Calculated properties

- amorphous InGaZnO4, one H2 molecule, at one cell's lowest site, centred 2.06 Å from the nearest atom of the undisturbed glass, closest contact H to O 2.04 Å: PBE0-D3(BJ) on r²SCAN+rVV10 geometries (remark: not checked against measurements; a learned potential made the glass; for the intact gas, which may also react with the glass) E(host + dissolved gas) − E(host) − E(free gas) 0.16 eV